DFT results

VWAuPt [Pmmm, No. 47] (fixed VWRhPt cell) was studied in HSE12s (remark: without LO-TO splitting), where its highest zone-center phonon equals 269 cm⁻¹.